Q: What does transition-state theory on HSE06-D3(BJ)//r2SCAN+rVV10 give for the reaction C2F3O2* + H2O → CF3COOH + OH* at a full inhibitor layer of CF3COOH (bound by CF3COOH + OH* → C2O2F3* + H2O; 4.2 per nm²) on a-HfO<sub>2</sub> (6.7 OH/nm²) (1.19 nm² surface unit cell, gas-phase pressure of 10 Pa) (remark: r2SCAN+rVV10 missed its lab check on layers' densities and losses; a higher saddle may lie on the way; an upper limit; one patch of a glass that a learned potential made; the loss may only thin the layer)?
A: The log10(net TOF / s⁻¹) at 150 °C, without competing reactions is -7.0, the log10(net TOF / s⁻¹) at 250 °C, without competing reactions is -5.1, the log10(net TOF / s⁻¹) at 350 °C, without competing reactions is -4.2 and the log10(net TOF / s⁻¹) at 450 °C, without competing reactions is -3.5.